crystal & system & functional & remark & result \\
\hline
Si(100)-p(2×2) (clean, buckled dimers) & F atom (bonded to Ta; F-Ta 1.83 Å) of intact adsorbed TaF5, coverage 0.85 per nm² & PBEsol ΔSCF on r2SCAN+rVV10 geometries & its lab check passed, but had no case like this; partly dissociated, with a bond stretched by over 18%; less sure, as electrons probably drifted into a level that the hole pulls down & F 1s core-electron binding energy (CEBE) from the adsorbate-free substrate's vacuum level on a scale anchored to one measured line 691.43 eV \\
clean RuAl(110) surface & F atom (bonded to B, and to Ru of the surface; one of 2 alike) of intact adsorbed BF3, coverage 1.00 per nm² & PBEsol ΔSCF on r2SCAN+rVV10 geometries & its lab check passed, but had no case like this & F 1s BE (vs. E$_{F}$, one-point calibration to experiment) 685.78 eV \\
amorphous SiO$_{2}$ surface with Si-CH$_{3}$ species at an areal density of 4.1 nm⁻² & F atom (in a molecule with no bond to the surface; bonded to C; one of 3 alike) of intact adsorbed CF3COOH, coverage 0.69 per nm² & HSE06 ΔSCF on r2SCAN+rVV10 geometries & its lab check passed, but had no case like this; one small patch, and a learned potential made the glass & F 1s core-electron binding energy (CEBE) from the adsorbate-free substrate's vacuum level on a scale anchored to one measured line 693.43 eV \\
bare NiAl(110) & F atom (bonded to Al of the surface) of adsorbed atomic F, coverage 1.08 per nm² & RPBE ΔSCF on r2SCAN+rVV10 geometries & its lab check passed, but had no case like this & F 1s BE (vs. E$_{F}$, one-point calibration to experiment) 683.25 eV \\
AlN(0001) with its top Al layer fully capped by NH$_{2}$ and NH$_{3}$ in a 3:1 ratio & F atom (in C4HF5; bonded to C; F-C 1.32 Å; one of 2 alike) of reacted hexafluorobutadiene (split into C4HF5 (with H from the slab, on N) and F (with no bond to the surface)), coverage 1.00 per nm² & PBEsol ΔSCF on r2SCAN+rVV10 geometries & its lab check passed, but had no case like this; the slab has an unscreened polarization field; the slab's own field lowers the top's lines by roughly 0.55 eV against the substrate's; other products may be lower & F 1s core-electron binding energy (CEBE) from the adsorbate-free substrate's vacuum level on a scale anchored to one measured line 691.94 eV \\
amorphous Al2O3 with 7.2 F per nm² & surface F atom (bonded to Al; accepting an H bond from Cl; 0.4 Å above the adsorbate-free surface's top heavy atom) beside intact adsorbed HCl, coverage 0.90 per nm² & HSE06 ΔSCF on r2SCAN+rVV10 geometries & its lab check passed, but had no case like this; one small patch, and a learned potential made the glass; the surface is metastable, as it has a lower form; a bond of the surface opens & F 1s core-electron binding energy (CEBE) from the adsorbate-free substrate's vacuum level on a scale anchored to one measured line 691.89 eV \\
amorphous HfO2 on amorphous InGaZnO4 & added F atom (bonded to 1 Zn at 2.00 Å, 1 Ga at 2.13 Å and 1 Hf at 2.30 Å; 0.8 Å into the amorphous InGaZnO4 from the interface) at an O vacancy with added F (charge +1; 0.8 Å into the amorphous InGaZnO4 from the interface) in a stack & HSE06 ΔSCF & atoms' shifts narrowly missed their lab check; one small model of the interface; includes a wider rearrangement of the stack; atoms move off their sites & F 1s core-level binding energy referenced to the a-InGaZnO$_{4}$ VBM (calibrated against one experimental line) 682.46 eV \\
hydroxylated monoclinic HfO2(-111), with 2.3 terminal OH and 2.3 bridging OH per nm² & F atom (bonded to C, and to Hf of the surface) of intact adsorbed hexafluorobutadiene, coverage 0.76 per nm² & PBEsol ΔSCF on r2SCAN+rVV10 geometries & its lab check passed, but had no case like this; a bond of the surface opens & F 1s core-electron binding energy (CEBE) from the adsorbate-free substrate's vacuum level on a scale anchored to one measured line 693.45 eV \\
bare Cu(111) surface & F atom (bonded to C; one of 6 alike) of intact adsorbed hexafluoroacetylacetone (enol), coverage 1.14 per nm² & PBEsol ΔSCF on r2SCAN+rVV10 geometries & its lab check passed, but had no case like this & F 1s BE (vs. E$_{F}$, one-point calibration to experiment) 687.27 eV \\
clean TiN(100) surface & F atom (bonded to Ti of the surface) of adsorbed atomic F, coverage 0.86 per nm² & RPBE ΔSCF on r2SCAN+rVV10 geometries & its lab check passed, but had no case like this & F 1s BE (vs. E$_{F}$, one-point calibration to experiment) 683.96 eV \\
Ru(0001), with a full layer of H in fcc hollows & F atom (in HF, which has no bond to the surface; bonded to H) of reacted atomic F (turned into HF (with H from the slab, with no bond to the surface)), coverage 0.99 per nm² & r2SCAN ΔSCF on r2SCAN+rVV10 geometries & its lab check passed, but had no case like this; other products may be lower; a charge-transfer final state, so the main line may lie higher & F 1s BE (vs. E$_{F}$, one-point calibration to experiment) 684.92 eV \\
gaseous (hexafluoroacetylacetonato)(vinyltrimethylsilane)copper (Cu(hfac)(vtms)) & F atom (bonded to C; one of 6 alike), isolated molecule & HSE06 ΔSCF on r2SCAN+rVV10 geometries & its lab check passed, but lacked some of these elements & F 1s core ionization energy (vacuum-level reference, calibrated using one measured peak) 693.91 eV; ΔBE(F 1s) vs. F bonded to H in HF(g) -0.40 eV \\
bare, unpassivated (-111) surface of the monoclinic polymorph of ZrO$_{2}$ & F atom (in F5W; bonded to W, and to Zr of the surface; F-W 2.06 Å, F-surface Zr 2.19 Å) of reacted WF6 (split into F5W (on O and Zr) and F (on Zr)), coverage 0.75 per nm² & PBEsol ΔSCF on r2SCAN+rVV10 geometries & its lab check passed, but had no case like this; other products may be lower & F 1s core-electron binding energy (CEBE) from the adsorbate-free substrate's vacuum level on a scale anchored to one measured line 690.27 eV \\
SiO$_{2}$/4H-SiC(1-100) stack & added F atom (bonded to 1 Si at 1.59 Å; 1.2 Å into the amorphous SiO2 from the interface) at a Si dangling bond (backed by three C) with added F (charge 0; 0.5 Å into the amorphous SiO2 from the interface) in a stack & r2SCAN ΔSCF on HSE06 geometries & atoms' shifts narrowly missed their lab check; one small model of the interface & BE(F 1s) from the valence-band edge E$_{V}$ of 4H-SiC after calibration against a single measured line 684.66 eV \\
gaseous bis(hexafluoroacetylacetonato)palladium (Pd(hfac)2) & F atom (bonded to C; one of 12 alike), isolated molecule & RPBE ΔSCF on r2SCAN+rVV10 geometries & its lab check passed, but lacked some of these elements & F 1s core ionization energy (vacuum-level reference, calibrated using one measured peak) 694.01 eV; ΔBE(F 1s) vs. F bonded to H in HF(g) -0.30 eV \\
bare Mo(110) surface & F atom (bonded to 3 Mo of the surface) of the adsorbed product of the step WF6 → WF5* + F*, coverage 0.89 per nm² & RPBE ΔSCF on r2SCAN+rVV10 geometries & its lab check passed, but had no case like this; the product may have lower forms & F 1s BE (vs. E$_{F}$, one-point calibration to experiment) 684.61 eV \\